Calculated properties

reaction Ru(tmm)(CO)3* → Ru(CH2C(CH)CH2)(CO)3* + H* on Ru(0001) precovered with 7.5 H per nm², 1.59 nm² cell, tmm: trimethylenemethane
functional: harmonic transition-state theory on RPBE//rev-vdW-DF2
remark: an adsorbed state may be short-lived; may be too fast, as any rise to the separated fragments isn't counted
log10 of the forward rate constant in s⁻¹ (200 °C): 11.0
log10 of the forward rate constant in s⁻¹ (300 °C): 11.4
log10 of the forward rate constant in s⁻¹ (400 °C): 11.7

the reaction Mo(C6H6)2* → Mo(cyclo[CCHCHCHCHCH])(C6H6)* + H* on Mo(110) precovered with 9.1 NH per nm², 1.75 nm² cell
functional: harmonic transition-state theory on optB88-vdW//rev-vdW-DF2
remark: the same calculation in rev-vdW-DF2 missed its lab check on clean surfaces' barriers; the layer rearranges into a higher form than its reference, and a lower one may exist; the barrier may be too high, as the path starts above the reactants' lowest state; may be too fast, as any rise to the separated fragments isn't counted
log10 of the forward rate constant in s⁻¹ (200 °C): 6.0
log10 of the forward rate constant in s⁻¹ (300 °C): 7.2
log10 of the forward rate constant in s⁻¹ (400 °C): 8.1